Simulation summary

crystal	space group	case	functional	remark	transition level above the bulk valence band (0/-2, in the bulk) [eV]
silicon carbide	P63mc, no. 186	C vacancy at the Si core of the sessile vacancy-type Frank partial, 4H polytype, b = 1/4[0001], ξ along ⟨11-20⟩, faulted (0001) plane, lowest-energy core among those searched, 12.3 Å line length per defect	HSE06 on r2SCAN geometries	not checked against measurements	2.74